compound, space group, functional, result
(010) CsNbWO5F2 surface, "Pmn21, #31", r²SCAN+rVV10, valence band maximum below the vacuum level 4.4 eV
Hg2Nb2O7, "C2/c, #15", DFT (r2SCAN), volume per atom 14 Å³/atom
(001) Zr5Ta4C5N4 surface, "I4/mmm, #139", DFT (r2SCAN), electron work function 2.9 eV
Ba2Bi2O7, "R-3m, #166", hybrid DFT (HSE06), calculated band gap E_g 0.0 eV
AgMgBeAlTe4, I-4, r²SCAN+rVV10, volume per atom 29 Å³/atom
(01-12) Au5In surface, "R32, #155", r²SCAN+rVV10, surface energy σ 1.1 J/m2
CuMg23W7ReO48, "P1, #1", r²SCANh, formation energy from the elements -2.6 eV/atom
TlInS2-II, -, r²SCAN+rVV10, shallow-acceptor binding energy (hydrogenic effective-mass model) 17.1 meV; hydrogenic acceptor radius 12.3 Å; hydrogenic donor binding energy 4.1 meV; orbit radius of a donor electron in the hydrogenic model 54.0 Å; static permittivity ε_s in the screened Coulomb potential of a point charge 32.6
Sc4Ru3Ga, "Im-3m, #229", DFT (r2SCAN), calculated density 6.83 g/cm³; E_hull (compound itself excluded from the hull) 44 meV atom⁻¹; crystal binding energy relative to isolated atoms 5.35 eV/atom; total DOS at the Fermi energy 0.56 per eV per atom
Zr2Fe2GeSi, "Pmn21, #31", DFT (r2SCAN), mean formation energy of a set of vacancies 2.34 eV
(10-12) LuReC2 surface, "P63/mmc, #194", DFT (r2SCAN), surface energy σ 2.0 J/m2
YbSbSe3, "P21/c, #14", r²SCAN+D4, calculated density 7.21 g/cm³; total DOS at the Fermi energy 1.056 per eV per atom